Simulation summary

Compound; Space group; System; Functional; Fraction of bulk bonds broken in the ideal cut (bond cutoff 2.91 Å) [%]; Fraction of undercoordinated atoms in the ideal bulk-cut structure [%]
Ni₂Al₃; No. 164; unsupported nanowire of diameter 0.47 nm with its axis along [10-10], made, 9 atoms per unit cell, composition Al₅Ni₄; r²SCAN; 47; 100